When a surface Ti atom (bonded to 6 O; 1.5 Å below the adsorbate-free surface's top heavy atom) beside intact adsorbed Hf(NMe2)4 on hydroxyl-covered anatase TiO₂(001) with a terminal OH density of 4.7 × 10¹⁴ cm⁻² (coverage 0.78 per nm²) is calculated with r2SCAN on r2SCAN+rVV10 geometries (remark: the real surface's full reconstruction is left out; at best metastable, as a reacted form is lower), the Bader effective charge of titanium in the ground state is 2.33 e. When the point defect Cr_Ti in tetragonal SrTiO₃ (No. 140) (charge +2, atom: Ti with 6 O at 1.82 to 2.21 Å, 3.9 Å from the defect) is calculated with r2SCAN meta-GGA (remark: metastable, as the same atoms form a lower defect), the ground-state partial charge on titanium from Bader analysis is 2.27 e and the defect-induced change in the Bader charge on titanium is -0.02 e.